SrSi contact on Si(110), with interfacial Se
functional: r2SCAN with HSE06 band edges
remark: this method failed its lab check
electron injection barrier: 0.41 eV
hole injection barrier: 0.71 eV

ZnGeP2(110)/CuCl(110) heterojunction
functional: HSE06 hybrid DFT
remark: this method missed its lab check
valence band step from CuCl to ZnGeP2: 0.07 eV
conduction band step from CuCl to ZnGeP2: -0.42 eV

Fm-3m HfN(100) on I-42d CuPN2(101)
functional: r2SCAN+rVV10
shortest nearest-neighbor distance across the interface: 1.96 angstrom
interfacial dipole: -2.39 eV

Ti3Cu4 contact on AlP(110)
functional: r2SCAN with HSE06 band edges
remark: this method failed its lab check
electron injection barrier: 0.38 eV
hole injection barrier: 1.87 eV

Si(001) with an epitaxial HfO2 overlayer, with 2 added O atoms
functional: r2SCAN+rVV10
remark: not checked against measurements
ion-clamped dielectric constant of the film perpendicular to its plane: 4.51

Ca(111) in contact with diamond-structured C(001)
functional: r2SCAN+rVV10
equilibrium interface separation deq: 1.63 angstrom

I4/mcm Ir3Si(001) on Fm-3m BaSe(100)
functional: r2SCAN+rVV10
shortest nearest-neighbor distance across the interface: 2.60 angstrom
interfacial dipole: 2.47 eV

a-ZrO2/crystalline Ag3Pt interface
functional: r2SCAN meta-GGA
remark: a learned potential made the glass; this method failed its lab check
effective work function: 4.551 eV